First-principles data

| Crystal | Symmetry | Method | Theoretical band gap [eV] | measured |
|---|---|---|---|---|
| rhombohedral Mn<sub>2</sub>NiPbO<sub>6</sub> | R-3 | r2SCANh | 2.9 | - |
| Ti3Bi | R-3c | DFT-PBEsol | 0.0 | Ti3Bi (phase not stated): band gap = 0 eV (a metal, no gap) |